## CdCuNaS₂ in P3m1, trigonal
DFT-HSE06 results
computed widest gap near the Fermi level: 1.227 eV
computed gap between filled and empty levels: 1.227 eV